Computed values

Formula; Symmetry; Method; Result
NbTi₄N₄; I4/m, No. 87; r²SCAN; "average net Bader charge per Ti atom 1.64 e; average net Bader charge per Nb atom 0.87 e; average net Bader charge per N atom -1.86 e"
AuPdHf; C2/m, No. 12; r²SCAN; "average net Bader charge per Hf atom 1.86 e; average net Bader charge per Pd atom -0.83 e; average net Bader charge per Au atom -1.03 e"
MnRa₂Ge₂O₇; P-42₁m, No. 113; r²SCAN+U; "average net Bader charge per Ra atom 1.68 e; average net Bader charge per Mn atom 1.50 e; average net Bader charge per Ge atom 2.40 e; average net Bader charge per O atom -1.38 e"
chalcopyrite CuBS₂; -; r²SCAN; "average net Bader charge per Cu atom 0.53 e; average net Bader charge per B atom 1.58 e; average net Bader charge per S atom -1.06 e"
WVC; P3m1, No. 156; r²SCAN; "average net Bader charge per V atom 1.19 e; average net Bader charge per W atom 0.52 e; average net Bader charge per C atom -1.71 e"
MgTi3O6; R-3; r²SCAN+U; "average net Bader charge per Mg atom 1.76 e; average net Bader charge per Ti atom 2.15 e; average net Bader charge per O atom -1.37 e"
Ru₃Mn; Imm2, No. 44; r²SCAN; "average net Bader charge per Mn atom 0.66 e; average net Bader charge per Ru atom -0.22 e"
PtPdBa₄Cl₂; P2/m, No. 10; r²SCAN+rVV10; "average net Bader charge per Ba atom 1.26 e; average net Bader charge per Pd atom -1.53 e; average net Bader charge per Pt atom -1.70 e; average net Bader charge per Cl atom -0.90 e"
NiFeSb₄; P2/m, No. 10; r²SCAN; "average net Bader charge per Fe atom 0.02 e; average net Bader charge per Ni atom -0.25 e; average net Bader charge per Sb atom 0.06 e"
Sr3HoRhO6; R-3c; r²SCAN; "average net Bader charge per Sr atom 1.58 e; average net Bader charge per Ho atom 2.04 e; average net Bader charge per Rh atom 1.18 e; average net Bader charge per O atom -1.33 e"
Ru₂NdB₂; Fddd, No. 70; r²SCAN; "average net Bader charge per Nd atom 1.64 e; average net Bader charge per Ru atom -0.46 e; average net Bader charge per B atom -0.36 e"
ordered Ba₀.₅Sr₀.₅Nb₂O₆; P4/mmm, No. 123; r²SCAN; "average net Bader charge per Ba atom 1.59 e; average net Bader charge per Sr atom 1.66 e; average net Bader charge per Nb atom 2.90 e; average net Bader charge per O atom -1.24 e"